Simulation summary

PBE run on strontium manganese phosphide (Sr2MnP2) in Ibam finished: magnetization M = 0.0 Bohr magnetons per atom